| compound | space group | system | method | remark | result |
|---|---|---|---|---|---|
| interstitial O in amorphous In-Ga-Zn oxide (In:Ga:Zn = 1:4:1) | - | at a site where it rests at charge 0 as a peroxide ion, with O bonded to In at 2.19 Å, In at 2.19 Å, and O bonded to Ga at 1.87 Å, In at 2.27 Å, Fermi level at the conduction band minimum, against ½O2 | DD-PBE0 | a learned potential made the glass; not checked against measurements, and a related check on crystals missed; one site in one model; includes a lasting rearrangement of the glass | formation energy (charge -2) -3.35 eV |
| CaNiN (calcium nickel nitride) | P42/mmc, tetragonal | monocrystalline, zero surface specularity, mean over crystallographic orientations | r2SCAN + a Boltzmann size-effect model | not checked against measurements; its bulk resistivity comes from a calculation that missed its lab check | square-wire resistivity at 295 K (5 nm wide) 395 μΩ cm; square-wire resistivity at 295 K (10 nm wide) 216 μΩ cm; square-wire resistivity at 295 K (20 nm wide) 126 μΩ cm; square-wire resistivity at 295 K (50 nm wide) 71.3 μΩ cm |
| reactant complex of the gas-phase ligand exchange Sc(MeCp)3 + AlH3 → ScH(MeCp)2 + AlH2(MeCp) | - | spin singlet | PW6B95-D3(BJ)//ωB97X-D3(BJ) | not checked against measurements | enthalpy at 298 K relative to the separated reactants -67.0 kJ/mol |
| the reactant complex of the gas-phase reaction HfCp2Cl2 + cyclo[OSiH2OSiH2] → Hf(OSiH2OSiH2Cl)Cp2Cl | - | singlet; second reactant: a molecular model of a siloxane ring of two Si; surface modeled: silica | ωB97M-V//ωB97X-D3(BJ) | not checked against measurements | enthalpy at 298 K relative to the separated reactants -54.4 kJ/mol |
| PtSi (platinum monosilicide) | Pnma, orthorhombic | random distribution of platinum vacancies, 12.0 defects per 100 lattice sites, i.e. 24% of the Pt sublattice | DFT-PBEsol | the perfect host distorts too; a cell changed shape, which a film might not allow | typical distance from Pt to the nearest Pt 2.82 Å; typical distance from Pt to the nearest Si 2.39 Å; typical distance from Si to the nearest Si 2.65 Å |
| TiN(001)/a-Al2O3/TiN(001) stack with 5.2 extra O atoms per nm² | - | O atom (bonded to 3 Al at 1.91 to 2.00 Å and 1 Ti at 2.04 Å; 2.0 Å into the amorphous Al2O3 from the electrode's outer plane) in a stack | r2SCAN ΔSCF | atoms' shifts narrowly missed their lab check; one small model of the interface; the stack has a lower, rebuilt form; the shift's zero is unsure by a few tenths of an eV | core-level O 1s binding-energy shift (relative to the mean line 3 to 5.5 Å from the metal in the amorphous Al2O3) 0.04 eV |
| tBuCOOH adsorbed on 4H-SiC(0001), with one OH on each top Si atom | - | molecular adsorption, coverage 1.02 nm⁻² | RPBE-D3//r2SCAN+rVV10 | not checked against measurements; an idealized termination | adsorption energy (negative if bound) -0.58 eV |
| Ga2O3 with an amorphous structure | - | Ga atom (bonded to 5 O; 2.72 Å from the defect) at interstitial H (charge +1; as a hydroxyl; nearest metals Ga at 2.4 Å, Ga at 2.4 Å, Ga at 2.7 Å, Ga at 2.7 Å and Ga at 2.7 Å) | LAK on r2SCAN geometries | such values missed their lab check; a learned potential made the glass | quadrupole coupling C_Q of ⁷¹Ga 16.2 MHz |
| Si(100)-(2×1) with two H atoms per dimer, one at each end | - | O atom (in C5H6F3O2; bonded to H and C; donating an H bond to O) of reacted trifluoroacetylacetone (enol) (turned into C5H6F3O2 (with H from the slab, on Si)), adsorbate coverage of 0.85 per nm² | PBEsol ΔSCF on r2SCAN+rVV10 geometries | not checked against measurements; other products may be lower | core-level O 1s binding-energy shift (relative to O bonded to C in gaseous Htfac) -0.51 eV |
| gaseous Mo4F20 in the saturated vapor over solid Mo4F20 | - | molecular crystal, space group C2/m, 1 formula unit per primitive cell | r2SCAN-D4//rev-vdW-DF2 | the same calculation in rev-vdW-DF2 missed its lab check on differences between like compounds; melting and decomposition are ignored; the crystal's vibrations may need more k-points; a very soft mode may overstate the entropy and pressure | mole fraction (at the temperature where the vapor pressure is 1 Torr) 1 |
| MoSi2 (moly disilicide) | I4/mmm, tetragonal | diffusion of interstitial Li | DFT (r2SCAN) | not checked against measurements; may not be converged with the cell's size | solution energy at the highest saddle (against bulk Li) 5.39 eV |
| dissociative ionization of gas-phase SiHClBr2 by electron impact to give SiHClBr⁺ + Br + 2e⁻ | - | - | PBE0-D3(BJ)//ωB97X-D3(BJ) | not checked against measurements | thermochemical threshold energy at 0 K 11.65 eV |
| Al(CH3CH(CH2)CH3)3(ad) + IrF6(ad) → Al(CH3CH(CH2)CH3)3F(ad) + IrF5(ad) on IrAl(110) (Al/Ir-terminated) | - | - | rev-vdW-DF2 | this method puts whole depositions too far uphill; the surface itself rearranges; a bond is so stretched that an adsorbate may be little more than its pieces | reaction energy (each species adsorbed separately) -2.79 eV |
| gas-phase dissociative ionization e⁻ + Mo(cod)(CO)3 → Mo(CO)3⁺ + cod + 2 e⁻ | - | cod: 1,5-cyclooctadiene | B2GP-PLYP-D3(BJ)//ωB97X-D3(BJ) | not checked against measurements | thermochemical threshold energy at 0 K 10.82 eV |
| initially bare TiN(100), then modified (N replaced by 3 Cl: 2.8 per nm²) | - | recoil ejection of Cl from the surface, single recoil event of 6.832 eV, outermost Cl knocked outward at 0° to the surface normal, 2 Cl-Ti bonds to the substrate, 0.71 nm² supercell at 0 K | r2SCAN molecular dynamics | the fragment may still share charge with the slab where its flight was stopped | gain in potential energy (at 8.76 fs) 0.44 eV; gain in potential energy (at 18.16 fs) 1.17 eV; gain in potential energy (at 26.5 fs) 1.74 eV; gain in potential energy (at 37.27 fs) 2.38 eV; gain in potential energy (at 48.99 fs) 3.01 eV; gain in potential energy (at 61.76 fs) 3.56 eV |
| bare Cu(111) surface | - | bis(ethylcyclopentadienyl)ruthenium adsorbed on a full inhibitor layer of butylphosphonic acid (bound by BuPO3H2 → PC4H10O3* + ½ H2; 5.4 per nm²), cell footprint 1.48 nm², gas pressure set to 10 Pa | transition-state theory on rev-vdW-DF2//r2SCAN+rVV10 | not checked against measurements; with estimated vibrations | log10 of the equilibrium fractional coverage by the intact molecule, ignoring reactions (250 °C) -10.2 |